calcium copper germanide Ca₄Cu₃Ge (space group Pmm2, #25) by r²SCAN → atomic volume 24 Å3/atom
FrMg4Sb3 (space group P4/mmm) by r²SCAN+rVV10 → atomic volume 32 Å3/atom
Ca3Mg7Zn4 (space group C2/m) by r²SCAN → atomic volume 23 Å3/atom
TaNbAu intermetallic (space group P2₁/m, #11) by r²SCAN → atomic volume 18 Å3/atom
Co₂WAl intermetallic (space group P4/mmm, #123) by r²SCAN → atomic volume 12 Å3/atom
copper zirconium selenide Cu₃ZrSe₄ (space group Amm2, #38) by r²SCAN → atomic volume 21 Å3/atom
Au2InTe3 (space group Cc) by r²SCAN+rVV10 → atomic volume 32 Å3/atom
K4H3Cl (space group Cmmm) by r²SCAN+rVV10 → atomic volume 25 Å3/atom